Simulation summary

Formula  Space group  Case  Functional  Remark  Result
Zr2ReRh  P4/mmm  -  LDA  doubtful: it includes the strain energy of another functional's geometry  E_f -0.59 eV per atom
MgZn2Cl6  C2/m  -  PBEsol+D3(BJ)  -  average electron effective mass 0.80 m_e
wurtzite boron nitride  -  +1.2% strain applied along the [1-100] axis  PBEsol  -  strain energy 2.348 meV per atom; longitudinal stress in uniaxial tension (+) or compression (−) 10.80 GPa
Ba4Ca2HfO8  I4/mmm  -  r2SCAN  -  E_f -3.00 eV per atom
BeGaAlTe4  I-4  -0.8% isotropic strain within the (001) plane  HISS+SOC  -  volume 28.3 Å^3/atom
MnCo3Ga4  P4/mmm  -  SCAN+rVV10  -  density of electronic states g(E) within roughly 0.2 eV on either side of the Fermi level 0.485 states/eV per atom; spin polarisation in the vicinity of the Fermi level 10.04 %; maximum local spin moment 3.108 μ_B
MgCd2Ti3Ru3Ir3  Imm2  -  LAK  doubtful: it includes the strain energy of another functional's geometry  ΔH_mix relative to MgTiRuIr (F-43m) and CdTiRuIr (F-43m) -3.160 meV per atom
InGa2BAs3P  Cm  -  r2SCAN  -  computed bandgap energy 0.33 eV